DFT results

At the HSE06 level, Be substituting for Al (site 3 of 4) in Al4PAs3 (Pmn21) (1 in 16) (remark: doubtful: it includes the strain energy of another functional's geometry) shows an energy of substitution of 1.97 eV.